{"compound": "AlIn2AsSe3", "space_group": "Cm", "method": "r2SCAN+rVV10 and r2SCAN", "elastic tensor component C11 [GPa]": 71.3, "elastic tensor component C12 [GPa]": 10.6, "elastic tensor component C13 [GPa]": 19.1, "elastic tensor component C22 [GPa]": 85.9, "elastic tensor component C23 [GPa]": 28.1, "elastic tensor component C33 [GPa]": 74.0}
{"compound": "zinc aluminate spinel", "space_group": "Fd-3m", "system": "holes", "method": "r2SCAN+SOC", "Seebeck coefficient (1e+18 cm⁻³ doping, 900 K) [μV K⁻¹]": 843, "Seebeck coefficient (1e+19 cm⁻³ doping, 900 K) [μV K⁻¹]": 644, "Seebeck coefficient (1e+20 cm⁻³ doping, 900 K) [μV K⁻¹]": 446, "Seebeck coefficient (1e+21 cm⁻³ doping, 900 K) [μV K⁻¹]": 249}